Simulation summary

- Fe2SrBaO6 [P4/mmm]: DFT (r2SCAN) formation energy -2.26 eV per atom